* wurtzite-phase ZnO (10-10), bare prior to replacing O with 2 F (6.0 per square nanometre), recoil ejection of ZnF from the surface, kick along the outward surface normal applied to ZnF as a unit, bridging ligands included, 1 Zn-O, 2 Zn-F and 1 F-Zn surface bonds, Zn 0.75 Å beneath the topmost atom, 1.34 nm² supercell, T = 0 K: r2SCAN meta-GGA mean partial charge from Bader analysis on the fluorine attached to it before momentum transfer -0.73 e, mean partial charge from Bader analysis on the oxygen attached to it before momentum transfer -1.26 e, mean partial charge from Bader analysis on the zinc attached to it before momentum transfer 1.41 e